Simulation summary

Ir2Pt2GeSi3 in Pm was studied in DFT (LDA), where its electronic density of states near the Fermi level (within about 0.4 eV) equals 0.169 states/eV per atom.
A 2D sheet of HfSeTe in P3m1 (1-layer) was studied in PBE+D3(BJ), where its average nearest-neighbor distance equals 2.738 Å, its distance between the outermost atomic planes equals 3.362 Å and its unit cell dimension a equals 3.818 Å.
MnZnSe2 in P-3m1 was studied in MACE-MPA-0 (machine-learned potential), where its K_0 equals 66 GPa. When Zn0.5Mn0.5Se (alloy) is measured, the bulk modulus is 55 GPa (ultrasonic).
ordered In0.2Ga0.8As(100) in I-4 (9.1 Å thick layer) was studied in DFT-HSE06, where its theoretical energy gap equals 1.35 eV. In the lab, In0.2Ga0.8As (alloy, F-43m) shows a band gap of 1.13 eV (film, 300 K, direct, epitaxial single crystal on (100) GaAs, n = 1e17 to 1e18 cm-3, electroreflectance).